Relaxed structures from a DFT study of Sb on Se's site in MgZnSe2 (P-4m2)

They can include metastable forms and reference structures, such as a clean host or a free molecule. Learned potentials proposed many of the starting structures, and made any amorphous part.

A periodic cell (Mg12SbSe23Zn12, charge +3), relaxed in r2SCAN+rVV10 with forces of up to 0.11 eV/Å left:
48
Lattice="-4.0806 -8.1612 -5.8158 4.0806 -8.1612 5.8158 -8.1612 4.0806 5.8158" pbc="T T T"
Sb -4.313 -7.142 -3.684
Zn -6.786 -5.906 -2.772
Zn -1.935 -6.362 -2.621
Se -5.898 -8.017 -1.662
Se -2.11 -12.312 -1.603
Se -2.066 -4.152 -1.495
Se -6.143 -4.039 -1.496
Se -1.834 -8.349 -1.24
Mg -4.105 -12.162 -0.048
Mg -3.942 -8.151 0.138
Mg -8.192 -8.097 0.066
Mg -4.084 -4.101 0.05
Mg -8.163 -4.033 0.102
Se -4.128 -10.217 1.541
Se -4.142 -2.025 1.527
Se -0.09 -10.366 1.604
Se -8.086 -6.098 1.564
Se -4.076 -6.102 1.57
Se -0.013 -6.072 1.579
Se -8.228 -2.038 1.643
Se 0.072 -1.633 1.661
Zn 1.962 -10.343 2.857
Zn -6.142 -10.171 2.898
Zn -2.146 -10.147 2.936
Zn -2.065 -6.117 2.946
Zn -2.159 -2.066 2.874
Zn -10.02 -6.119 3.021
Zn -6.059 -6.107 2.979
Zn -6.154 -2.06 2.963
Se 1.838 -8.212 4.114
Se -2.029 -4.026 4.242
Se -6.062 -12.202 4.29
Se -6.078 -8.185 4.309
Se -2.121 -8.148 4.309
Se -6.098 -4.074 4.342
Se -6.059 0.067 4.274
Mg -8.203 -7.838 5.498
Mg -8.124 -0.198 5.679
Mg -0.071 -8.206 5.777
Mg -4.038 -4.081 5.792
Mg -4.099 -8.177 5.909
Mg -7.964 -4.139 6.059
Se -0.228 -6.099 7.196
Se -4.031 -2.024 7.289
Se -4.165 -6.093 7.36
Zn -6.068 -2.059 8.619
Zn -2.147 -6.072 8.692
Mg -4.194 -4.623 10.972

A periodic cell (Mg12SbSe23Zn12, charge +2, atomic moments summing to 0.5 μB), relaxed in r2SCAN+rVV10:
48
Lattice="-4.0806 -8.1612 -5.8158 4.0806 -8.1612 5.8158 -8.1612 4.0806 5.8158" pbc="T T T"
Zn -6.433 -6.054 -2.87
Se -2.202 -12.238 -1.768
Se -6.062 -8.109 -1.618
Se -2.018 -8.132 -1.579
Se -6.147 -4.073 -1.444
Se -1.889 -3.996 -1.33
Mg -4.054 -8.146 -0.057
Mg -8.076 -8.158 -0.045
Mg -4.036 -4.063 0.028
Mg -8.182 -4.085 0.115
Se -4.019 -10.225 1.41
Se -8.094 -6.165 1.535
Se 0.009 -6.224 1.483
Se -4.014 -6.135 1.463
Se -4.081 -2.038 1.535
Se 0.006 -1.879 1.493
Se 0.043 -10.81 1.619
Se -8.075 -2.022 1.574
Sb -0.015 -13.549 1.774
Zn -6.037 -10.249 2.796
Zn -6.008 -6.128 2.84
Zn -10.18 -6.036 2.794
Zn -2.123 -10.267 2.923
Zn -2.019 -6.141 2.879
Zn -2.041 -2.026 2.862
Zn -6.065 -2.053 2.969
Zn -10.009 -1.882 3.03
Se -5.921 -8.214 4.173
Se -1.995 -8.208 4.214
Se 1.956 -8.16 4.162
Se -2.02 -4.08 4.206
Se -6.02 -12.228 4.25
Se -6.068 -4.15 4.29
Se -6.072 -0.004 4.326
Mg -8.169 -7.865 5.088
Mg -8.136 -4.066 5.692
Mg -0.012 -4.107 5.747
Mg -3.979 -8.187 5.83
Mg -0.008 -8.213 5.795
Mg -4.013 -4.102 5.777
Mg -8.007 0.022 5.957
Se -4.061 -6.128 7.314
Se -0.125 -6.136 7.257
Se -3.999 -2.053 7.273
Zn -6.061 -2.075 8.56
Zn -2.074 -6.163 8.74
Zn -6 -6.207 8.759
Mg -4.092 -4.293 11.265

A periodic cell (Mg24SbSe47Zn24, charge +2, atomic moments summing to 0.5 μB), relaxed in r2SCAN+rVV10:
96
Lattice="0 8.1612 11.6317 8.1612 -12.2419 0 8.1612 12.2419 0" pbc="T T T"
Mg 4.068 -4.075 0.028
Mg 12.247 -4.069 0.023
Mg 4.126 0.015 0.038
Mg 8.162 -0.027 0.033
Mg 12.192 0.022 0.036
Mg 4.133 4.101 0.017
Mg 12.173 4.096 0.025
Mg 8.152 8.181 0.028
Se 4.088 -2.031 1.536
Se 12.236 -2.027 1.533
Se 8.158 2.033 1.523
Se 4.186 2.07 1.533
Se 12.136 2.071 1.544
Se 4.103 6.125 1.538
Se 8.158 6.124 1.517
Se 12.218 6.123 1.545
Se 8.163 10.278 1.541
Se 8.162 -2.102 1.565
Se 8.164 -6.678 1.682
Sb 8.164 -9.429 1.79
Zn 6.102 -2.035 2.934
Zn 10.224 -2.033 2.933
Zn 6.184 2.047 2.943
Zn 10.131 2.054 2.947
Zn 6.156 6.133 2.929
Zn 10.16 6.144 2.926
Zn 6.098 10.236 2.913
Zn 10.228 10.24 2.92
Zn 5.982 -6.177 3.011
Zn 10.354 -6.174 3.014
Zn 2.288 2.163 2.997
Zn 14.049 2.17 2.995
Se 2.011 0.073 4.245
Se 14.3 0.072 4.242
Se 6.138 -4.104 4.274
Se 10.186 -4.101 4.276
Se 6.116 -0.002 4.302
Se 10.193 -0.001 4.301
Se 6.145 4.095 4.305
Se 10.176 4.104 4.302
Se 6.135 8.186 4.276
Se 10.18 8.193 4.279
Se 2.107 4.125 4.471
Se 14.224 4.135 4.478
Mg 8.161 -4.098 5.822
Mg 4.052 0.006 5.788
Mg 8.155 0.003 5.814
Mg 12.259 0.005 5.784
Mg 8.163 4.097 5.842
Mg 4.093 8.136 5.792
Mg 12.227 8.146 5.783
Mg 8.156 8.17 5.832
Mg 8.151 12.283 5.815
Mg 4.19 4.102 5.912
Mg 12.136 4.121 5.9
Mg 8.165 16.362 5.941
Se 8.158 -2.044 7.321
Se 4.032 2.027 7.331
Se 12.29 2.041 7.312
Se 4.12 10.19 7.284
Se 8.152 10.226 7.319
Se 12.192 10.196 7.284
Se 8.161 -6.07 7.423
Se 8.155 2.037 7.355
Se 4.11 6.149 7.393
Se 8.161 6.128 7.369
Se 12.211 6.162 7.387
Se 8.159 14.287 7.37
Zn 6.078 -2.061 8.608
Zn 10.236 -2.064 8.61
Zn 6.064 2.05 8.649
Zn 10.264 2.061 8.628
Zn 14.243 6.128 8.748
Zn 6.128 10.197 8.716
Zn 10.174 10.204 8.705
Zn 6.13 14.293 8.746
Zn 2.074 6.116 8.751
Zn 6.144 6.134 8.763
Zn 10.176 6.143 8.761
Zn 10.179 14.286 8.758
Se 5.963 -0.025 10.001
Se 10.36 -0.01 9.981
Se 6.111 4.029 10.126
Se 10.209 4.033 10.114
Se 2.035 4.09 10.135
Se 14.277 4.097 10.126
Se 2.116 8.215 10.098
Se 6.14 8.17 10.125
Se 10.18 8.178 10.122
Se 14.206 8.221 10.097
Se 6.125 12.24 10.09
Se 10.181 12.235 10.098
Mg 8.165 0.46 10.941
Mg 8.16 20.144 11.347
Mg 8.162 4.168 11.558
Mg 8.148 12.238 11.626

A periodic cell (Mg12SbSe23Zn12, charge +2, atomic moments summing to 0.5 μB), relaxed in r2SCAN+rVV10 with forces of up to 0.19 eV/Å left:
48
Lattice="-4.0806 -8.1612 -5.8158 4.0806 -8.1612 5.8158 -8.1612 4.0806 5.8158" pbc="T T T"
Zn -6.372 -6.07 -2.631
Zn -1.905 -6.035 -2.606
Se -2.256 -12.252 -1.809
Se -6.106 -8.167 -1.502
Se -2.076 -8.207 -1.516
Se -6.19 -4.047 -1.342
Se -1.961 -4.001 -1.317
Mg -8.155 -8.174 0.016
Mg -4.087 -8.174 0.041
Mg -8.271 -4.07 0.131
Mg -4.072 -4.044 0.096
Se -0.047 -6.211 1.443
Se -3.999 -10.272 1.455
Se -4.043 -6.128 1.506
Se -0.077 -1.798 1.46
Se 0.022 -10.905 1.574
Se -8.166 -6.15 1.55
Se -8.226 -2.011 1.609
Se -4.144 -2.018 1.596
Sb 0.01 -13.677 1.688
Zn -6.042 -10.251 2.794
Zn -6.069 -6.109 2.835
Zn -10.273 -6.048 2.778
Zn -2.033 -6.156 2.902
Zn -2.077 -2.028 2.897
Zn -2.096 -10.303 2.958
Zn -6.166 -2.045 2.987
Se -5.94 -8.199 4.139
Se 1.911 -8.212 4.118
Se -6.079 -12.229 4.242
Se -1.987 -8.225 4.233
Se -2.037 -4.093 4.229
Se -6.119 -4.144 4.299
Se -6.114 0.009 4.327
Mg -8.209 -8.083 5.053
Mg -8.172 -4.123 5.725
Mg -4.008 -8.205 5.806
Mg 0.001 -8.207 5.823
Mg -4.047 -4.108 5.778
Mg -0.017 -4.134 5.761
Mg -8.061 0.076 5.954
Se -4.034 -6.152 7.303
Se 0.023 -6.138 7.331
Se -4.039 -2.078 7.304
Zn -6.144 -2.111 8.544
Zn -6 -6.26 8.725
Zn -2.036 -6.156 8.728
Mg -4.163 -4.074 11.298

A periodic cell (Mg24SbSe47Zn24, charge +2, atomic moments summing to 0.5 μB), relaxed in r2SCAN+rVV10:
96
Lattice="0 8.1612 11.6317 8.1612 -12.2419 0 8.1612 12.2419 0" pbc="T T T"
Mg 4.078 -4.086 0.013
Mg 12.257 -4.086 0.012
Mg 4.126 0.004 0.032
Mg 8.16 -0.038 0.029
Mg 12.185 -0.001 0.022
Mg 4.146 4.085 0.016
Mg 12.167 4.079 0.007
Mg 8.173 8.164 0.027
Se 8.166 -2.125 1.547
Se 4.096 -2.045 1.522
Se 12.224 -2.046 1.519
Se 8.154 2.013 1.523
Se 4.181 2.056 1.532
Se 12.12 2.052 1.522
Se 4.106 6.113 1.528
Se 8.167 6.107 1.511
Se 12.237 6.109 1.521
Se 8.167 10.271 1.524
Se 8.17 -6.673 1.664
Sb 8.153 -9.435 1.769
Zn 10.217 -2.052 2.925
Zn 6.112 -2.049 2.913
Zn 6.177 2.039 2.946
Zn 10.123 2.035 2.944
Zn 6.159 6.122 2.911
Zn 10.189 6.127 2.899
Zn 6.097 10.218 2.885
Zn 10.231 10.229 2.901
Zn 5.998 -6.173 2.996
Zn 10.36 -6.182 3.014
Zn 2.269 2.177 2.989
Zn 14.022 2.152 2.974
Se 2.013 0.07 4.226
Se 14.294 0.055 4.218
Se 6.142 -4.109 4.268
Se 10.188 -4.114 4.273
Se 6.119 -0.017 4.293
Se 10.188 -0.02 4.294
Se 6.142 4.087 4.298
Se 10.182 4.088 4.292
Se 6.136 8.178 4.26
Se 10.191 8.175 4.259
Se 14.227 4.126 4.446
Se 2.115 4.126 4.469
Mg 8.163 -4.106 5.814
Mg 4.052 0.004 5.778
Mg 8.152 -0.004 5.809
Mg 12.257 -0.001 5.776
Mg 8.165 4.085 5.83
Mg 4.1 8.132 5.784
Mg 8.163 8.149 5.81
Mg 12.228 8.13 5.781
Mg 8.152 12.264 5.799
Mg 4.198 4.109 5.917
Mg 12.143 4.098 5.896
Mg 8.165 16.346 5.92
Se 8.165 -2.052 7.313
Se 4.039 2.029 7.323
Se 12.288 2.023 7.329
Se 4.115 10.184 7.279
Se 8.15 10.205 7.307
Se 12.187 10.184 7.272
Se 8.174 -6.083 7.408
Se 8.166 2.027 7.353
Se 8.163 6.112 7.361
Se 12.216 6.144 7.387
Se 4.122 6.153 7.394
Se 8.165 14.273 7.36
Zn 6.078 -2.071 8.584
Zn 10.236 -2.068 8.617
Zn 10.262 2.044 8.648
Zn 6.069 2.054 8.639
Zn 2.081 6.113 8.743
Zn 14.262 6.101 8.738
Zn 6.129 10.19 8.706
Zn 10.172 10.186 8.701
Zn 10.187 14.279 8.748
Zn 6.157 6.13 8.768
Zn 10.177 6.123 8.759
Zn 6.143 14.279 8.751
Se 5.944 -0.031 9.97
Se 10.352 -0.026 9.999
Se 6.125 4.025 10.12
Se 10.208 4.026 10.122
Se 2.052 4.085 10.12
Se 14.294 4.085 10.128
Se 2.113 8.21 10.094
Se 6.139 8.166 10.123
Se 10.175 8.162 10.115
Se 14.194 8.207 10.073
Se 6.137 12.225 10.091
Se 10.177 12.224 10.086
Mg 8.139 0.42 10.935
Mg 8.145 20.13 11.324
Mg 8.169 4.113 11.576
Mg 8.159 12.215 11.628

A periodic cell (Mg12SbSe23Zn12, charge +3), relaxed in HSE06:
48
Lattice="-4.0806 -8.1612 -5.8158 4.0806 -8.1612 5.8158 -8.1612 4.0806 5.8158" pbc="T T T"
Sb -5.606 -6.785 -3.811
Se -6.016 -8.152 -1.651
Se -2.276 -4.236 -1.665
Se -2.114 -12.434 -1.65
Se -2.042 -8.402 -1.569
Se -6.169 -3.681 -1.253
Mg -0.213 -0.3 -0.182
Mg -4.027 -12.238 -0.015
Mg -0.014 -8.346 0
Mg -4.019 -8.125 -0.001
Mg -8.28 -4.208 0.035
Mg -0.08 -4.226 -0.044
Mg -4.13 -3.955 0.22
Se -0.061 -6.269 1.418
Se -4.119 -10.194 1.463
Se -8.103 -6.245 1.487
Se -4.054 -6.106 1.488
Se -0.006 -2.192 1.454
Se -8.089 -2.123 1.486
Se -0.104 -10.501 1.561
Se -3.994 -1.92 1.633
Zn -10.176 -6.331 2.749
Zn -6.171 -10.265 2.817
Zn -6.056 -6.182 2.873
Zn -2.031 -6.069 2.87
Zn -1.951 -2.165 2.943
Zn -6.062 -2.136 2.917
Zn -0.537 -12.735 2.999
Zn -2.234 -9.996 2.969
Zn -9.657 -2.257 3.225
Se 1.902 -8.282 4.112
Se -6.022 -8.253 4.227
Se -6.217 -12.229 4.328
Se -2.072 -8.021 4.304
Se -6.151 -4.184 4.292
Se -1.999 -4.124 4.332
Se -6.201 -0.075 4.27
Mg -8.17 -7.857 5.318
Mg -4.119 -0.026 5.7
Mg -4.066 -8.204 5.839
Mg -0.037 -8.186 5.76
Mg -4.085 -4.147 5.761
Se -4.066 -2.073 7.208
Se -4.015 -6.162 7.317
Se 0.088 -6.139 7.359
Zn -6.124 -2.182 8.515
Zn -6.076 -6.211 8.581
Zn -2.112 -6.147 8.867

A periodic cell (Mg12SbSe23Zn12, charge +2, net moment 1 μB), relaxed in HSE06:
48
Lattice="-4.0806 -8.1612 -5.8158 4.0806 -8.1612 5.8158 -8.1612 4.0806 5.8158" pbc="T T T"
Zn -6.292 -5.942 -2.928
Se -6.13 -8.015 -1.523
Se -2.056 -4.103 -1.49
Se -6.15 -4.002 -1.463
Se -1.941 -8.262 -1.351
Se -1.869 -12.71 -1.045
Mg -4.142 -8.183 0.024
Mg -4.11 -4.073 0.021
Mg -8.137 -4.203 0.063
Mg -0.001 -4.002 0.059
Mg 0.127 -8.063 0.315
Sb -0.498 -13.884 0.876
Se -0.059 -10.344 1.412
Se -4.095 -10.213 1.513
Se -3.937 -6.122 1.482
Se -8.11 -2.128 1.533
Se -0.099 -1.882 1.502
Se -4.081 -2.078 1.579
Se -8.114 -6.241 1.707
Se 0.063 -5.967 1.661
Zn -10.267 -5.616 2.531
Zn -6.107 -10.272 2.912
Zn -2.07 -10.179 2.881
Zn -5.795 -6.199 2.962
Zn -1.993 -6.092 3.008
Zn -6.081 -2.128 2.972
Zn -2.108 -1.938 3.014
Zn -9.65 -2.085 3.324
Se 1.912 -8.378 4.207
Se -6.022 -12.336 4.277
Se -6.098 -8.222 4.301
Se -2.056 -8.174 4.289
Se -2.01 -4.017 4.321
Se -6.157 -4.195 4.377
Se -6.146 -0.092 4.368
Mg -8.179 -6.853 4.704
Mg -4.076 -8.212 5.834
Mg -0.044 -8.235 5.833
Mg -4.046 -4.133 5.847
Mg -4.081 -0.065 5.845
Mg -0.071 -4.15 5.944
Se -4.092 -6.189 7.331
Se -0.153 -6.222 7.359
Se -4.066 -2.1 7.371
Zn -6.168 -6.266 8.565
Zn -2.116 -6.247 8.772
Zn -6.044 -2.21 8.785
Mg -4.105 -4.147 11.311

A periodic cell (Mg12SbSe23Zn12, charge +1), relaxed in HSE06:
48
Lattice="-4.0806 -8.1612 -5.8158 4.0806 -8.1612 5.8158 -8.1612 4.0806 5.8158" pbc="T T T"
Zn -2.085 -10.083 -2.966
Zn -6.311 -5.997 -2.757
Zn -1.892 -5.989 -2.692
Se -2.224 -12.234 -1.752
Se -2.013 -8.153 -1.468
Se -6.121 -8.105 -1.494
Se -6.245 -4.02 -1.311
Se -1.963 -3.99 -1.286
Mg -8.136 -8.128 0.037
Mg -4.081 -8.13 0.008
Mg -4.109 -4.016 0.071
Mg -8.283 -4.019 0.163
Mg 0.083 -3.982 0.176
Se -4.009 -10.227 1.445
Se -0.036 -6.226 1.442
Se -4.043 -6.093 1.502
Se -0.034 -1.753 1.488
Se 0 -10.91 1.6
Se -8.159 -6.108 1.579
Se -8.121 -1.978 1.642
Se -4.104 -1.998 1.602
Sb -0.012 -13.713 1.747
Zn -6.034 -10.224 2.815
Zn -6.055 -6.062 2.864
Zn -2.027 -6.13 2.9
Zn -2.047 -1.969 2.926
Zn -2.111 -10.304 2.981
Zn -6.105 -2.018 3.03
Se -5.93 -8.16 4.151
Se -2.003 -8.199 4.248
Se 1.923 -8.177 4.19
Se -2.025 -4.065 4.244
Se -6.107 -12.194 4.281
Se -6.108 -4.119 4.36
Se -6.119 0.039 4.387
Mg -8.173 -8.216 5.134
Mg -4.012 -8.185 5.838
Mg -8.148 -4.259 5.832
Mg -4.027 -4.084 5.811
Mg -0.016 -4.125 5.796
Mg -0.027 -8.167 5.854
Se -4.084 -6.126 7.334
Se -4.046 -2.042 7.329
Se -0.075 -6.118 7.359
Zn -6.158 -2.091 8.584
Zn -6.047 -6.237 8.77
Zn -2.084 -6.131 8.765
Mg -4.156 -3.937 11.391

A periodic cell (Mg12SbSe23Zn12, net moment 1 μB), relaxed in HSE06:
48
Lattice="-4.0806 -8.1612 -5.8158 4.0806 -8.1612 5.8158 -8.1612 4.0806 5.8158" pbc="T T T"
Zn -2.048 -10.143 -2.921
Zn -6.239 -6.101 -2.81
Se -2.121 -12.235 -1.615
Se -6.158 -8.18 -1.458
Se -1.982 -8.19 -1.447
Se -6.178 -4.04 -1.449
Se -2 -4.04 -1.443
Mg -8.181 -8.162 0.045
Mg -4.073 -8.153 -0.01
Mg -4.089 -4.063 -0.003
Mg -8.204 -4.048 0.064
Mg 0.025 -4.027 0.063
Se -0.023 -10.336 1.5
Se -4.065 -10.207 1.49
Se -8.16 -6.11 1.542
Se -4.063 -6.109 1.5
Se -0.02 -6.129 1.495
Se -4.061 -2.037 1.538
Se -0.003 -1.913 1.506
Sb 0.007 -14.28 1.632
Se -8.095 -2.02 1.575
Zn 2.018 -10.267 2.876
Zn -6.099 -10.211 2.861
Zn -2.06 -10.222 2.915
Zn -6.087 -6.093 2.88
Zn -2.041 -6.123 2.907
Zn -6.072 -2.038 2.949
Zn -2.033 -2.01 2.921
Zn -10.081 -2.031 3.027
Se -6.073 -12.253 4.235
Se -6.052 -8.159 4.223
Se 1.946 -8.193 4.206
Se -2.042 -8.169 4.28
Se -6.102 -4.093 4.315
Se -2.027 -4.075 4.277
Se -6.124 0.007 4.329
Mg -8.175 -8.124 5.553
Mg -4.068 -8.183 5.825
Mg -0.018 -8.17 5.828
Mg -4.053 -4.09 5.809
Mg -0.005 -4.101 5.821
Mg -8.115 -4.143 5.871
Se -4.103 -6.132 7.325
Se -0.054 -6.135 7.337
Se -4.087 -2.061 7.344
Zn -2.07 -6.157 8.706
Zn -6.15 -2.056 8.679
Mg -4.111 -4.116 11.38

A periodic cell (Mg12SbSe23Zn12, charge -1), relaxed in HSE06:
48
Lattice="-4.0806 -8.1612 -5.8158 4.0806 -8.1612 5.8158 -8.1612 4.0806 5.8158" pbc="T T T"
Zn -2.051 -10.163 -2.912
Zn -6.124 -6.112 -2.907
Zn -2.03 -6.118 -2.891
Se -2.07 -12.215 -1.565
Se -6.152 -8.18 -1.471
Se -1.989 -8.175 -1.47
Se -6.179 -4.052 -1.468
Se -1.999 -4.057 -1.476
Mg -4.056 -12.263 0.017
Mg -8.171 -8.163 0.033
Mg -4.071 -8.167 -0.023
Mg -4.083 -4.062 -0.042
Mg -8.21 -4.037 0.034
Sb 0.01 -14.276 1.443
Se -4.082 -10.203 1.51
Se -0.03 -10.157 1.52
Se -8.161 -6.102 1.52
Se -4.047 -6.105 1.478
Se 0.007 -6.125 1.535
Se 0.002 -2.086 1.526
Se -4.034 -2.045 1.516
Se -8.099 -2.025 1.567
Zn -6.12 -10.212 2.907
Zn -2.055 -10.213 2.925
Zn 1.998 -10.239 2.892
Zn -6.083 -6.099 2.86
Zn -2.039 -6.125 2.915
Zn 2.042 -6.13 2.935
Zn -6.058 -2.035 2.903
Zn -2.016 -2.029 2.933
Se -6.088 -8.13 4.232
Se -6.111 -12.278 4.25
Se -2.051 -8.159 4.309
Se 1.997 -8.2 4.253
Se -6.09 -4.081 4.292
Se -2.025 -4.088 4.311
Se -6.112 -0.002 4.308
Mg -8.161 -8.045 5.72
Mg -8.179 3.969 5.732
Mg -4.101 -8.189 5.822
Mg 0.006 -8.159 5.821
Mg -8.121 -4.065 5.831
Mg -4.063 -4.092 5.822
Mg -8.141 -0.019 5.838
Se -4.118 -6.138 7.322
Se -0.041 -6.138 7.341
Se -4.091 -2.055 7.346
Zn -2.066 -6.146 8.69

A periodic cell (Mg12SbSe23Zn12, charge +1, net moment 2 μB), relaxed in HSE06:
48
Lattice="-4.0806 -8.1612 -5.8158 4.0806 -8.1612 5.8158 -8.1612 4.0806 5.8158" pbc="T T T"
Zn -6.436 -6.106 -2.693
Zn -1.888 -6.111 -2.651
Se -2.137 -12.234 -1.647
Se -6.096 -8.177 -1.505
Se -6.113 -4.046 -1.482
Se -1.979 -8.22 -1.426
Se -1.978 -4.012 -1.419
Mg -8.156 -8.163 0.025
Mg -4.051 -8.153 0.029
Mg -4.054 -4.075 0.039
Mg -8.172 -4.057 0.061
Se 0 -10.326 1.513
Se -4.068 -10.213 1.5
Se -8.142 -6.118 1.523
Se -4.072 -6.118 1.524
Se -0.02 -6.125 1.491
Se -4.1 -2.03 1.536
Se -0.004 -1.918 1.515
Sb 0.083 -14.285 1.623
Se -8.159 -2.026 1.575
Zn -6.104 -10.208 2.866
Zn -2.049 -10.192 2.887
Zn -10.193 -6.062 2.87
Zn -6.098 -6.105 2.904
Zn -2.035 -6.125 2.907
Zn -2.058 -2.045 2.883
Zn -6.113 -2.04 2.95
Se 1.939 -8.181 4.177
Se -6.065 -12.24 4.263
Se -6.072 -8.18 4.259
Se -2.048 -8.173 4.282
Se -6.109 -4.091 4.309
Se -2.031 -4.073 4.269
Se -6.099 0.016 4.314
Mg -8.224 -8.025 5.521
Mg -4.067 -8.179 5.832
Mg -0.014 -8.194 5.8
Mg -4.058 -4.086 5.794
Mg -0.006 -4.067 5.789
Mg -8.099 -4.135 5.877
Mg -8.096 0.051 5.883
Se -4.067 -6.124 7.316
Se -0.028 -6.125 7.289
Se -4.064 -2.055 7.318
Zn -6.133 -2.051 8.639
Zn -6.101 -6.181 8.676
Zn -2.051 -6.142 8.713
Mg -4.144 -4.217 11.341

A periodic cell (Mg12SbSe23Zn12, charge +3, net moment 2 μB), relaxed in HSE06:
48
Lattice="-4.0806 -8.1612 -5.8158 4.0806 -8.1612 5.8158 -8.1612 4.0806 5.8158" pbc="T T T"
Zn -6.456 -6.093 -2.784
Se -6.107 -8.113 -1.5
Se -6.09 -4.067 -1.538
Se -2.043 -4.13 -1.498
Se -1.902 -8.305 -1.35
Se -1.872 -12.558 -1.153
Mg -4.1 -8.215 0.04
Mg -8.094 -4.197 0.029
Mg -4.085 -4.12 0.025
Mg 0.019 -4.008 0.037
Mg 0.144 -8.038 0.354
Sb -0.42 -13.518 0.765
Se -0.037 -10.366 1.422
Se -4.112 -10.226 1.545
Se -3.935 -6.16 1.495
Se -8.099 -2.137 1.515
Se -0.107 -1.905 1.517
Se -4.095 -2.115 1.567
Se -8.09 -6.23 1.669
Se 0.053 -5.946 1.678
Zn -10.254 -5.624 2.49
Zn -6.125 -10.251 2.939
Zn -2.069 -10.18 2.868
Zn -5.793 -6.231 2.96
Zn -1.999 -6.121 3.023
Zn -6.087 -2.139 2.97
Zn -2.132 -2.015 2.999
Zn -9.592 -2.116 3.343
Se 1.895 -8.338 4.219
Se -6.062 -12.3 4.338
Se -2.08 -8.204 4.298
Se -2.031 -4.055 4.335
Se -6.122 -0.087 4.348
Se -6.182 -8.223 4.368
Se -6.179 -4.221 4.381
Mg -8.182 -6.618 4.602
Mg -0.072 -8.273 5.834
Mg -4.103 -8.206 5.843
Mg -4.066 -4.144 5.858
Mg -0.072 -4.117 5.921
Mg -4.087 -0.09 5.857
Se -4.068 -6.187 7.349
Se -0.124 -6.213 7.322
Se -4.065 -2.11 7.378
Zn -6.131 -6.264 8.599
Zn -2.098 -6.212 8.794
Zn -6.047 -2.191 8.766
Mg -4.166 -4.194 11.356

A periodic cell (Mg12SbSe23Zn12, charge +3), relaxed in DD-RSH-CAM with forces of up to 0.13 eV/Å left:
48
Lattice="-4.0806 -8.1612 -5.8158 4.0806 -8.1612 5.8158 -8.1612 4.0806 5.8158" pbc="T T T"
Sb -5.61 -6.797 -3.819
Se -2.111 -12.438 -1.633
Se -2.043 -8.411 -1.554
Se -6.02 -8.137 -1.643
Se -2.272 -4.229 -1.64
Se -6.17 -3.695 -1.245
Mg -0.22 -0.302 -0.178
Mg -4.025 -12.237 -0.013
Mg -0.016 -8.349 0.001
Mg -4.021 -8.125 -0.006
Mg -8.28 -4.205 0.034
Mg -0.075 -4.226 -0.045
Mg -4.132 -3.952 0.223
Se -4.12 -10.191 1.447
Se -0.064 -6.27 1.399
Se -0.01 -2.198 1.438
Se -0.106 -10.498 1.545
Se -8.104 -6.244 1.472
Se -4.052 -6.106 1.469
Se -8.099 -2.121 1.473
Se -3.992 -1.917 1.622
Zn -10.18 -6.334 2.747
Zn -6.172 -10.268 2.819
Zn -6.054 -6.183 2.869
Zn -2.03 -6.069 2.872
Zn -1.95 -2.163 2.948
Zn -6.066 -2.136 2.914
Zn -0.524 -12.724 2.997
Zn -2.235 -9.999 2.97
Zn -9.661 -2.258 3.229
Se 1.9 -8.282 4.123
Se -6.022 -8.254 4.244
Se -6.224 -12.228 4.35
Se -2.072 -8.021 4.32
Se -6.154 -4.186 4.306
Se -6.201 -0.075 4.28
Se -1.998 -4.125 4.352
Mg -8.169 -7.857 5.317
Mg -4.12 -0.024 5.696
Mg -4.065 -8.201 5.842
Mg -0.037 -8.187 5.758
Mg -4.086 -4.147 5.762
Se -4.065 -2.069 7.189
Se -4.01 -6.16 7.307
Se 0.1 -6.142 7.345
Zn -6.125 -2.181 8.511
Zn -6.075 -6.212 8.581
Zn -2.1 -6.144 8.862

A periodic cell (Mg12SbSe23Zn12, charge +2, net moment 1 μB), relaxed in DD-RSH-CAM:
48
Lattice="-4.0806 -8.1612 -5.8158 4.0806 -8.1612 5.8158 -8.1612 4.0806 5.8158" pbc="T T T"
Zn -6.295 -5.945 -2.908
Se -6.13 -8.02 -1.502
Se -2.053 -4.1 -1.473
Se -6.146 -4.001 -1.441
Se -1.94 -8.28 -1.338
Se -1.868 -12.686 -1.045
Mg -4.136 -8.188 0.023
Mg -4.103 -4.07 0.022
Mg -8.131 -4.207 0.071
Mg -0.001 -4 0.058
Mg 0.124 -8.061 0.312
Sb -0.493 -13.881 0.854
Se -0.059 -10.331 1.403
Se -4.097 -10.215 1.5
Se -3.926 -6.124 1.458
Se -8.124 -2.128 1.52
Se -0.109 -1.882 1.481
Se 0.062 -5.965 1.643
Se -4.085 -2.078 1.566
Se -8.109 -6.245 1.707
Zn -10.276 -5.628 2.531
Zn -6.106 -10.272 2.919
Zn -2.072 -10.181 2.882
Zn -5.788 -6.196 2.946
Zn -1.992 -6.093 3.008
Zn -6.088 -2.13 2.97
Zn -2.11 -1.94 3.012
Zn -9.668 -2.091 3.323
Se 1.909 -8.371 4.215
Se -6.015 -12.342 4.296
Se -6.099 -8.214 4.312
Se -2.06 -8.176 4.304
Se -2.013 -4.018 4.336
Se -6.161 -4.199 4.388
Se -6.144 -0.092 4.383
Mg -8.171 -6.849 4.717
Mg -4.079 -8.213 5.835
Mg -0.046 -8.239 5.83
Mg -4.05 -4.133 5.846
Mg -0.071 -4.148 5.942
Mg -4.08 -0.063 5.851
Se -4.089 -6.188 7.316
Se -0.142 -6.224 7.34
Se -4.062 -2.1 7.356
Zn -6.167 -6.268 8.567
Zn -2.109 -6.249 8.768
Zn -6.044 -2.2 8.781
Mg -4.107 -4.148 11.304
